Calculated properties

Task: estimate the DFT (LDA) result for a neutral Zn vacancy (site 2 of 2) in MgCd3Zn2S6 (space group P3m1) (36-atom cell) (remark: doubtful: the moment doesn't fit the electron count, so bands are partly filled on this k-mesh).
Answer: cell spin magnetic moment 1.548 μ_B and largest local magnetic moment (spin contribution) 0.342 μ_B

Task: estimate the PW91 result for a substitutional Cu impurity at the Zn site (CuZn) in ilmenite-type SnZnO₃ (25% Cu substitution).
Answer: cell spin magnetic moment 1 μ_B and largest local magnetic moment (spin contribution) 0.599 μ_B

Task: estimate the DFT-PBEsol result for a substitutional Zr impurity at the Sc site (ZrSc) in scandium aluminum oxide (ScAlO₃) (space group R3c) (25% Zr substitution).
Answer: cell spin magnetic moment 1 μ_B and largest local magnetic moment (spin contribution) 0.234 μ_B

Task: estimate the WC result for a neutral native W interstitial (Wᵢ) in tungsten oxide (WO₃) (space group Pm3̄m) (32-site supercell) (remark: doubtful: the moment doesn't fit the electron count, so bands are partly filled on this k-mesh).
Answer: cell spin magnetic moment 3.037 μ_B and largest local magnetic moment (spin contribution) 2.239 μ_B

Task: estimate the DFT (LDA) result for a substitutional Cu impurity at the Zn site (CuZn) in ZnHgSSe (space group P3m1) (1 out of 9) (remark: doubtful).
Answer: cell spin magnetic moment 0.134 μ_B and largest local magnetic moment (spin contribution) 0.033 μ_B

Q: What does DFT (r2SCAN) give for a substitutional vanadium impurity at the Zr site in ZrTiS₃Se (space group P3m1) (1 out of 4) (remark: doubtful)?
A: The cell spin magnetic moment is 1.163 μ_B and the largest local magnetic moment (spin contribution) is 1.313 μ_B.

Task: estimate the PBE+D3(BJ) result for the neutral Se vacancy (VSe) in ordered ZrS₁.₅Se₀.₅ (space group P3m1) (24-site supercell) (remark: doubtful: the moment doesn't fit the electron count, so bands are partly filled on this k-mesh).
Answer: cell spin magnetic moment 1.751 μ_B and largest local magnetic moment (spin contribution) 0.219 μ_B

Task: estimate the DFT-PBEsol result for the neutral Sb vacancy (VSb) (site 3 of 3) in a sheet of BiSb₃Se₄Te₂ (20-site supercell) (remark: doubtful).
Answer: cell spin magnetic moment 0.309 μ_B and largest local magnetic moment (spin contribution) 0.023 μ_B

Q: What does TASK give for Sn substituting for In in InAlO3 (space group R32) (25% Sn) (remark: doubtful: the moment doesn't fit the electron count, so bands are partly filled on this k-mesh)?
A: The cell spin magnetic moment is 0.875 μ_B and the largest local magnetic moment (spin contribution) is 0.310 μ_B.

Q: What does WC give for a substitutional S impurity at the Br site (SBr) in a sheet of BiInPBr (+2% in-plane biaxial strain, 11.1% S doping) (remark: doubtful)?
A: The cell spin magnetic moment is 0.036 μ_B and the largest local magnetic moment (spin contribution) is 0.012 μ_B.

Q: What does DFT (LDA) give for a substitutional N impurity at the O site (NO) (next to 3 Mg and 1 Zn) in ordered Mg₀.₅Zn₀.₅O (space group P3m1) (1 out of 16)?
A: The cell spin magnetic moment is 1 μ_B and the largest local magnetic moment (spin contribution) is 0.714 μ_B.

Task: estimate the DFT (r2SCAN) result for a substitutional Cl impurity at the O site (ClO) (site 1 of 8) in hafnium zirconium titanium oxide (Hf₂ZrTiO₈) (space group Pm) (1 out of 16).
Answer: cell spin magnetic moment 1 μ_B and largest local magnetic moment (spin contribution) 0.130 μ_B

Task: estimate the r2SCAN+rVV10 result for a substitutional Te impurity at the As site (TeAs) (site 4 of 4) in Al₃In₂As₄Sb (space group Cm) (1 out of 12) (remark: doubtful).
Answer: cell spin magnetic moment 0.333 μ_B and largest local magnetic moment (spin contribution) 0.014 μ_B

Q: What does PW91 give for Ge substituting for As in In2GaP2As (space group P3m1) (1 in 4) (remark: doubtful)?
A: The cell spin magnetic moment is 0.000 μ_B and the largest local magnetic moment (spin contribution) is 0.000 μ_B.

Q: What does PW91 give for a substitutional Hg impurity at the Li site (HgLi) in ferroelectric TaLiO₃ (1 out of 14)?
A: The cell spin magnetic moment is 0.999 μ_B and the largest local magnetic moment (spin contribution) is 0.399 μ_B.

Q: What does PBEsol+U give for a substitutional Cd impurity at the Ga site (CdGa) in alpha-GaF₃ (1 out of 8)?
A: The cell spin magnetic moment is 1 μ_B and the largest local magnetic moment (spin contribution) is 0.150 μ_B.

Task: estimate the SCAN result for a substitutional C impurity at the N site (CN) (site 1 of 8) in ordered Ge₁.₅Si₁.₅N₄ (space group Pm) (12.5% C substitution) (remark: doubtful).
Answer: cell spin magnetic moment 0.111 μ_B and largest local magnetic moment (spin contribution) 0.059 μ_B

Task: estimate the hybrid DFT (HSE06) result for a substitutional P impurity at the Ge site (PGe) (site 3 of 5) in ordered Si₀.₃₇₅Ge₀.₆₂₅ (space group P3m1) (5% P substitution) (remark: doubtful).
Answer: cell spin magnetic moment 0.500 μ_B and largest local magnetic moment (spin contribution) 0.014 μ_B

Task: estimate the DFT-PBEsol result for a substitutional Zn impurity at the Ga site (ZnGa) (site 2 of 2) in scandium gallium aluminum oxide (ScGa₂AlO₆) (space group R3) (1 out of 8).
Answer: cell spin magnetic moment 1 μ_B and largest local magnetic moment (spin contribution) 0.097 μ_B

Q: What does PBE+D4 give for a neutral In-on-Te antisite in In3GaTeSe3 (space group P3m1) (32-atom cell) (remark: doubtful: the moment doesn't fit the electron count, so bands are partly filled on this k-mesh)?
A: The cell spin magnetic moment is 0.546 μ_B and the largest local magnetic moment (spin contribution) is 0.203 μ_B.

Task: estimate the DFT (r2SCAN) result for a neutral Y vacancy in Y2ScAlO6 (space group R-3) (40-atom cell).
Answer: cell spin magnetic moment 3 μ_B and largest local magnetic moment (spin contribution) 0.554 μ_B

Q: What does DFT (LDA) give for a neutral N vacancy in Si2N2O (space group Cmc21) (30-atom cell)?
A: The cell spin magnetic moment is 1 μ_B and the largest local magnetic moment (spin contribution) is 0.171 μ_B.

Task: estimate the mBJ result for a substitutional N impurity at the O site (NO) in stishovite (SiO₂) (space group P4₂/mnm) (12.5% N substitution).
Answer: cell spin magnetic moment 1 μ_B and largest local magnetic moment (spin contribution) 0.652 μ_B

Task: estimate the TASK result for a substitutional Ca impurity at the Na site (CaNa) in sodium lithium hydride (NaLi₂H₃) (space group P3̄m1) (1 out of 9).
Answer: cell spin magnetic moment 1 μ_B and largest local magnetic moment (spin contribution) 0.177 μ_B